First-principles data

[r2SCAN+rVV10] Si(100)-(2×1) surface made up of H–Si–Si–NH2 dimers with all NH2 groups on one side of the row, gain peak (mostly the antisymmetric C-H stretch of CH3 bonded to Si) in the infrared difference spectrum (after less before, reacting groups only, field normal to the surface, 20 cm-1 line width) of the step N-H* + SiMe3(NMe2) → N-SiMe3* + HNMe2, 1.2 nm² per periodic cell (remark: not checked against measurements; this method's intensities are noisy on Si and Ge, and weak ones by twofold or more; the product may have lower forms): gain in integrated IR intensity per cell, taken as that of one line of matching height = 12 km/mol
[r2SCAN+rVV10] amorphous SiO2 with 4.1 OH per nm², gain peak (mostly the antisymmetric Si-O stretch of O bonded to two Si) in the infrared difference spectrum (after less before, reacting groups only, field normal to the surface, 20 cm-1 line width) of the step O-H* + SiCl4 → O-SiCl3* + HCl, 1.5 nm² cell (remark: not checked against measurements; one small patch, and a learned potential made the glass; the product may have lower forms): gain in integrated IR intensity per cell, taken as that of one line of matching height = 210 km/mol